- orthorhombic PtSn₄ in #68: LDA density of states within about 0.2 eV of the Fermi energy 0.336 states/eV per atom
- RuCoAl2 in P4/mmm: RPBE density of states within about 0.2 eV of the Fermi energy 0.553 states/eV per atom, avg. Fermi velocity v_F 3.924 10⁵ m/s
- tetragonal TaW₂Mo₂ in #139: PBE density of states within about 0.2 eV of the Fermi energy 0.375 states/eV per atom
- orthorhombic WMoN(110) surface in #74, 6.0 Å film: r²SCAN density of states within about 0.2 eV of the Fermi energy 0.818 states/eV per atom